Calculated properties

PBEsol gives CoPtSi2 (Pmn21) an electron-phonon resistivity at 300 K of 25.2 micro-ohm cm.
LDA (VWN) predicts that orthorhombic AuPtRhMn (Pmmm) has a magnetic moment of 0.00 μB per atom.